Simulation summary

| Compound | Case | Functional | N vibrational frequency (lowest of three modes, frozen lattice) [cm^-1] | N vibrational frequency (second highest of three modes, frozen lattice) [cm^-1] | N local vibrational mode (LVM) frequency, highest of three, host frozen [cm^-1] |
|---|---|---|---|---|---|
| adatom of nitrogen on the (111)-oriented rhodium surface | 3 N adatoms per cell (5.3 nm⁻²), the most weakly bound one in its preferred site while the rest remain adsorbed | rev-vdW-DF2 | 460 | 464 | 564 |